First-principles data

Cl diffusion along the coincidence interface of Rh(111) with O-terminated α-quartz SiO₂(0001), 13:4 lattice match, 13.9° rotation, strains of -1.5% and -1.5% in SiO₂
functional: PBEsol
remark: the same calculation in r2SCAN missed its lab check; an idealized interface; may depend on the cell's width; metastable, as the host can rebuild around the defect
segregation energy, E_seg, with respect to the most stable bulk site in Rh (negative for attraction): -3.11 eV